Calculated properties

According to DFT (r2SCAN), Nb4WSi3 in I4/mcm has a volume of 15.6 Å³/atom.
At the AMSET (r2SCAN's bands fitted to HSE06's, with spin-orbit coupling) level, CdInGaSnO6 in R3 (temperature: 300, bands: hse06, carriers: electrons, doping: 19) shows an n-type carrier mobility at 300 K computed with AMSET of 286 cm²/(V s), a second-best-axis μn at 300 K computed with AMSET of 293 cm²/(V s), a ratio of POP to total scattering rate for electrons in the pristine crystal at T = 300 K of 89 %, a polar optical phonon scattering rate of electrons in the pure crystal at 300 K of 24.8 per ps, an AMSET-calculated mobility at 300 K for an electron concentration of 10¹⁹ cm⁻³ of 216 cm²/(V s) and an electrical conductivity at an electron concentration of 10¹⁹ cm⁻³ and 300 K (AMSET) of 345 S/cm.
According to DFT (r2SCAN), AlSi4C4N in Cmc21, No. 36 has a shear modulus μ of 183 GPa and a modulus of elasticity in tension of 432 GPa.
At the DFT (r2SCAN) level, PdPtHg2 in I4/mmm shows a 300 K resistivity of 8-nm-wide square nanowires calculated with the r²SCAN functional of 13.3 micro-ohm cm.
At the DFT (PBEsol) level, HfTaC2 in R-3m, No. 166 shows a calculated band gap Eg of 0.00 eV.
At the DFT (r2SCAN) level, Ba3C6F5 in P3m1, No. 156 shows a shear modulus μ of 46 GPa and a modulus of elasticity in tension of 118 GPa.
According to r2SCAN+rVV10, a LaInSe2(001) slab in Amm2, No. 38 (remark: may be polar) has a surface energy per unit area of 0.70 J m⁻².
According to r2SCAN, quasi-harmonic to first order, high-temperature La2WO6 has an αV/3 at 300 K (r2SCAN) of 7.2 ×10⁻⁶ K⁻¹, an average linear thermal expansion coefficient from 300 to 1000 K calculated with r2SCAN of 8.2 ×10⁻⁶ K⁻¹, a mode-averaged Grüneisen parameter at 300 K calculated with the r²SCAN functional of 1.27 and a thermal pressure coefficient αK_T at 300 K calculated with r²SCAN of 2.74 MPa/K.
According to r2SCAN+rVV10, an In3SbSe2(211) slab in I4/mmm, No. 139 has a surface energy per unit area of 0.52 J m⁻².
At the DFT (r2SCAN) level, K3Na2LiAsP17 in P1, No. 1 shows a shear modulus μ of 7 GPa and a modulus of elasticity in tension of 19 GPa.
At the Boltzmann equation in r2SCAN, with Be's mass set to 36 level, Be4Ge3O10 in Pmn21, No. 31 (temperature: 300, mass of: Be, mass: 36.0) shows a relative coherence contribution to the lattice thermal conductivity at 300 K (BTE, r2SCAN, one element's mass changed) of 5.58 %, a four-phonon contribution to the total scattering rate of heat-carrying phonons at 300 K with one element's mass modified (BTE, r2SCAN) of 4.9 %, a κ-weighted median phonon MFP at 300 K with mass substitution on one element (Boltzmann transport, r2SCAN meta-GGA) of 45.8 nm, a BTE-calculated LTC along the a axis at 300 K using r2SCAN with one element assigned a different mass of 25.18 W/m·K, a b-direction κph at 300 K from the Peierls–Boltzmann equation at the r²SCAN level, with one element assigned a different atomic mass of 9.78 W/m·K and a c-axis lattice thermal conductivity at 300 K from the Boltzmann transport equation in r2SCAN with the atomic mass of one element altered of 16.45 W/m·K.
At the DFT (r2SCAN) level, ordered Mg0.5Zn0.5Br2 in P2/m, No. 10 shows a D_calc of 4.17 g/cc and a cohesive energy per atom of 2.76 eV atom⁻¹.
At the DFT (PBEsol) level, K2MgSb in P4/nmm shows a D_calc of 2.32 g/cc, a formation energy with respect to competing phases of 34 meV atom⁻¹ and a D(EF) of 0.32 per eV per atom.
According to r2SCAN+rVV10, LiIn3GaP3TeS in Imm2 has a volume of 24.9 Å³/atom.
According to r2SCAN+rVV10, a LiY3MgAs4(0001) slab in R3m, No. 160 has a surface energy per unit area of 1.02 J m⁻².
According to TASK, Ca3AgHClF3 in Imm2, No. 44 has a calculated direct–fundamental bandgap difference (TASK) of 0.78 eV.